Simulation summary

crystal & symmetry & system & method & remark & result \\
\hline
Hg$_{5}$SeTe$_{4}$ & No. 82 & gold-on-mercury substitution (AuHg) (next to 4 Te), on 1 of 15 sublattice sites & optB88-vdW & - & computed energy of the lowest unoccupied state relative to the highest occupied state 0.000 eV \\
monoclinic Mo2 S1 Se1 Te2 & #8 & isolated sheet, 2 layers & r2SCAN+D3(BJ) & doubtful & ionization energy 5.21 eV \\
Ni3Cu & Imm2 & (100) surface, 7.4 Å film & DFT-HSE06 & doubtful & vacuum work function 4.26 eV \\
AlZn$_{4}$Au$_{3}$Sr$_{2}$ & No. 21 & - & DFT-r2SCAN & - & DOS near E$_{F}$ (about ±0.4 eV) 0.416 states/eV per atom \\
GaIn$_{3}$Te$_{3}$Se & No. 6 & - & rev-vdW-DF2 & - & mixing enthalpy with respect to R3m In$_{3}$GaSe$_{4}$ and R3m In$_{3}$GaTe$_{4}$ 15.59 meV/atom \\
Rh4Co & I4/m & (110) surface, 12.5 Å film & DFT-r2SCAN & - & vacuum work function 4.51 eV \\
CuYGdO$_{4}$ & No. 63 & - & DFT-r2SCAN & - & E$_{form}$ -2.91 eV per atom \\
VMoNb$_{2}$S$_{8}$ & No. 25 & - & rVV10 & - & DOS near E$_{F}$ (about ±0.4 eV) 0.479 states/eV per atom; spin polarization near the Fermi level -14.29 %; G$_{H}$ 25.86 GPa; Young's modulus (Voigt–Reuss–Hill average) 66.54 GPa; largest on-site spin moment 1.022 μ_B; Poisson's ratio from the Hill-averaged bulk and shear moduli 0.287 \\
ScMnPt2 & P4/mmm & Fe substituting for Mn, 1 in 8 & DFT-r2SCAN & - & DOS near E$_{F}$ (about ±0.4 eV) 0.328 states/eV per atom; spin polarization near the Fermi level -61.45 %; total spin magnetic moment of the cell 30.4 μ_B; largest on-site spin moment 4.087 μ_B \\
Hf3CuC & Cmcm & (110) surface, 12.6 Å film & r2SCAN+SOC & - & computed bandgap energy 0.00 eV \\
Mn$_{2}$WTa$_{3}$ & - & (101)-oriented film, ~12 Å thick ({310} of the parent cubic lattice), outermost Mn replaced by Cr & DFT-HSE06 & - & net magnetic moment μ 0.29 μB/atom \\
AcFBrI & - & two-dimensional (2D) nanosheet & DFT-r2SCAN & doubtful & ionization energy 7.00 eV \\
ZrSrBa$_{5}$O$_{8}$ & No. 71 & - & DFT-PBEsol & - & CBM effective mass 0.64 m0 \\
AlGaInSb$_{3}$ & No. 38 & - & AM05 & - & DOS near E$_{F}$ (about ±0.4 eV) 0.371 states/eV per atom \\
Mo$_{3}$WSe$_{8}$ & No. 44 & neutral tungsten antisite on the molybdenum site (WMo) (site 2 of 2), 24-atom simulation cell & r2SCAN+rVV10 & - & average outward relaxation of the first-neighbor shell around the defect -0.001 Å; maximum host-atom displacement Δr$_{max}$ 0.006 Å \\
Zn$_{2}$Rh$_{2}$Ba & No. 139 & (100) surface, 11.2-Å-thick slab & DFT-PBEsol & - & vacuum work function 3.70 eV \\